A missing O atom (v_O) in A-lanthana (charge -2, spin 1, on the O site with 4 La at a mean 2.39 Å, about C3v symmetry, nucleus: La with 7 O at 2.37 to 2.77 Å, 6.02 Å from the atom with the most spin) was studied in PBEsol on HSE06 geometries (remark: hardly checked against measurements for such a metal; the orbital term is left out, and may be large; the isotropic part lacks core polarization), where its ¹³⁹La isotropic hyperfine coupling constant equals -54.7 MHz and its anisotropic ¹³⁹La hyperfine coupling constant b (A∥ = a + 2b) equals -4.83 MHz.